DFT results

* V3Fe2 (P4/mmm): DFT (r2SCAN) dNN(V–Fe) 2.54 angstrom, shortest V–V distance 2.56 angstrom
* Ag2ZrIn (Fm-3m): DFT (r2SCAN) electronic density of states at the Fermi level N(EF) 0.36 per eV per atom
* CuAuSb2 (Amm2): DFT (r2SCAN) ρλ figure of merit along the worst transport axis 44.1 ×10⁻¹⁶ Ω m²
* C12H13Br2N3Pd (P-1): r²SCAN+rVV10 n-type DOS effective mass 8.2 m_e, effective conduction band density of states (300 K) 5.8e+20 per cm³, ΔE to next CB 0.02 eV, effective mass of a hole (m*h) 17 m_e, valence band DOS mass 12 m_e, effective density of states for holes at T = 300 K 9.9e+20 per cm³
* Li4PbTiO6 (C2): DFT (r2SCAN) E_form -2.18 eV per atom
* V2Pd4Cu3 (C2/m): DFT (r2SCAN) dNN(Pd–Cu) 2.61 angstrom, dNN(V–Pd) 2.63 angstrom
* TaMnRuIr (F-43m), 193Ir Mössbauer parameters: DFT (r2SCAN) Ir IS vs. Ir metal 0.78 mm/s, Mössbauer quadrupole splitting of iridium 0.00 mm/s
* Ca3Au2In4 (C2/m): DFT (r2SCAN) ρλ figure of merit along the worst transport axis 36.9 ×10⁻¹⁶ Ω m²
* Ba6In2O (P2_1/c): DFT (r2SCAN) plasma energy 1.78 eV, rms band velocity at the Fermi level 2.43 ×10⁵ m/s, ρ·λ 41.1 ×10⁻¹⁶ Ω m², plasma frequency along the direction where it is lowest 1.71 eV, highest plasma frequency ωp in any direction 1.82 eV, best-axis ρλ 38.8 ×10⁻¹⁶ Ω m²
* La8Po3O8Se (P4/mmm): DFT (r2SCAN) n(La 5d) per atom summed over filled states 1.3, occupied La 5d band centre relative to the VBM -3.63 eV, n(La 4f) per atom summed over filled states 0.2, occupied La 4f band centre relative to the VBM -2.93 eV, n(Po 6p) per atom summed over filled states 4.6, occupied Po 6p band centre relative to the VBM -1.62 eV
* α-Cs3Sb2Cl9 (P-3m1): r²SCAN+rVV10 shear modulus 8.5 GPa, Young's modulus E 21.5 GPa, Poisson's ratio (μ) 0.27, volumetric mass density 3.55 g/cm^3, inverse volume compressibility 15.5 GPa, universal anisotropy factor AU 0.12
* C13H14N2O2S (P2_1): r²SCAN+rVV10 effective mass mn* for electrons 16° away from [10−1] 1.7 m_e, electron effective mass along the b axis 2.6 m_e, effective mass mn* for electrons 13° away from [101] 3.8 m_e